Simulation summary

## single N2 molecule in an interstitial position in amorphous 2:1 In-Zn oxide, mean over sites next to voids
HISS results
remark: a learned potential made the glass; not checked against measurements; a lower hop is often missed; one hop doesn't show how mobile it is
smallest site-to-site hopping barrier of N2 (one hop, charge 0): 1.23 eV

## interstitial H in amorphous In-Sn-Zn oxide (In:Sn:Zn = 3:1:2), mean over sites
HISS results
remark: a learned potential made the glass; not checked against measurements; only 6 of 18 sites gave a value; in r2SCAN it would probably ionise first at some sites; a larger cell would probably lower r2SCAN's barrier at most sites
Ea,min of the single hop from H on metal to hydroxyl, q = -1: 1.03 eV

## amorphous indium tin zinc oxide (In:Sn:Zn = 1:1:1 in atomic ratio) with interstitial hydrogen, site-averaged
hybrid DFT (HSE06) results
remark: a learned potential made the glass; not checked against measurements; only 5 of 18 sites gave a value; a larger cell would probably lower r2SCAN's barrier at some sites
Ea,min of the single hop from H on metal to hydroxyl, q = -1: 0.62 eV

## O vacancy holding two H in amorphous In-Ga-Zn oxide (In:Ga:Zn = 3:1:2), site-averaged
DD-PBE0 results
remark: a learned potential made the glass; not checked against measurements
Ea,min of a single metal-to-metal H hop, q = 0: 0.62 eV

## O vacancy in amorphous In–W–O with a cation ratio In:W of 5:1, avg. of 6 O sites, NN = 4 In
hybrid DFT (HSE06) results
remark: a learned potential made the glass; not checked against measurements
Ea,min (single vacancy hop, q = +2): 0.64 eV

## chlorine substituting for oxygen in amorphous indium gallium zinc oxide (In:Ga:Zn = 1:3:6), site-averaged
HSE06 (relaxed in HSE06) results
remark: a learned potential made the glass; not checked against measurements; a lower hop is often missed; one hop doesn't show how mobile it is; the sites that gave a value needn't be typical
smallest single-hop migration energy barrier for Cl at charge +1: 1.22 eV

## single H atom trapped in an O vacancy in low-density amorphous InGaZnO4 (4.75 g cm⁻³), N = 5 sites, environment 2 In + 1 Ga, mean
hybrid DFT (HSE06) results
remark: a learned potential made the glass; not checked against measurements
Ea,min of a single metal-to-metal H hop, q = +1: 1.69 eV

## amorphous indium gallium zinc oxide (In:Ga:Zn = 2:1:3 in atomic ratio) with interstitial fluorine, site-averaged
HSE06 (relaxed in HSE06) results
remark: a learned potential made the glass; not checked against measurements; a lower hop is often missed; one hop doesn't show how mobile it is
smallest single-hop migration energy barrier for F at charge -1: 0.94 eV

## H interstitial in amorphous SnO2, site-averaged
HSE06 (relaxed in HSE06) results
remark: a learned potential made the glass; not checked against measurements; only 4 of 18 sites gave a value; in r2SCAN it would probably ionise first at some sites; a larger cell would probably lower r2SCAN's barrier at some sites
Ea,min of the single hop from H on metal to hydroxyl, q = -1: 0.73 eV

## chlorine substituting for oxygen in amorphous indium gallium zinc oxide (In:Ga:Zn = 2:1:2), site-averaged
HSE06 (relaxed in HSE06) results
remark: a learned potential made the glass; not checked against measurements; a lower hop is often missed; one hop doesn't show how mobile it is; the sites that gave a value needn't be typical
smallest single-hop migration energy barrier for Cl at charge +1: 1.36 eV

## interstitial H in amorphous In-Sc-O with an In/Sc atomic ratio of 5/1, site-averaged
DD-PBE0 results
remark: a learned potential made the glass; not checked against measurements; only 4 of 12 sites gave a value; in r2SCAN it would probably ionise first at most sites
Ea,min of the single hop from H on metal to hydroxyl, q = -1: 1.03 eV

## fluorine substituting for oxygen in amorphous indium gallium zinc oxide (In:Ga:Zn = 2:2:1), site-averaged
DFT (r2SCAN) results
remark: a learned potential made the glass; not checked against measurements; a lower hop is often missed; one hop doesn't show how mobile it is
smallest single-hop migration energy barrier for F at charge +1: 1.61 eV

## O vacancy in amorphous In–Sn–O with a cation ratio In:Sn of 5:1, site-averaged
HISS results
remark: a learned potential made the glass; not checked against measurements
Ea,min (single vacancy hop, q = +2): 0.76 eV

## amorphous indium gallium tin oxide (In:Ga:Sn = 1:1:1 in atomic ratio) with interstitial hydrogen, site-averaged
DFT (r2SCAN) results
remark: a learned potential made the glass; not checked against measurements; in r2SCAN it would probably ionise first at some sites
Ea,min of a single metal-to-metal H hop, q = -1: 0.66 eV

## O2 as a molecular interstitial in an amorphous In2O3 matrix, mean over sites next to voids
HSE06 (relaxed in HSE06) results
remark: a learned potential made the glass; not checked against measurements; it may sooner change its charge at most sites; a lower hop is often missed; one hop doesn't show how mobile it is; the sites that gave a value needn't be typical
smallest site-to-site hopping barrier of O2 (one hop, charge 0): 1.42 eV

## F occupying the oxygen site in a-Ga2O3, site-averaged
HISS results
remark: a learned potential made the glass; not checked against measurements; a lower hop is often missed; one hop doesn't show how mobile it is
smallest single-hop migration energy barrier for F at charge +1: 1.46 eV